Simulation summary

1. 4H-silicon carbide, In(C), hexagonal C position in the 4H lattice, charge q = +2, 3 unpaired e⁻: r²SCAN + T-matrix (remark: not checked against measurements; the defect's scattering is probably a little low; a weak resonance can come from the cell's size; leaves out scattering by the defect's spin or reorientation) phonon-scattering resonance frequency f_res 3.0 THz